First-principles data

We ran r2SCAN meta-GGA on Y5Mg4Au (#123) and found that its spin contribution to the total magnetic moment with SOC is 0.94 μB per formula unit. We ran r2SCAN meta-GGA on Ti5Ge3N (#193) and found that its modulus of rigidity (G) is 112 GPa, its Young's modulus E is 272 GPa, its Poisson coefficient is 0.22, its volumetric mass density is 6.14 g/cc, its bulk modulus B is 160 GPa and its universal anisotropic index is 0.02. When SrMg2Ir2 (#139) is calculated with HSE06 hybrid DFT, the theoretical Eg is 0.0 eV. When Rb4H2BrCl (#10) is calculated with HSE06 hybrid DFT, the theoretical direct band gap is 4.48 eV and the theoretical electronic band gap Eg with SOC included is 4.40 eV.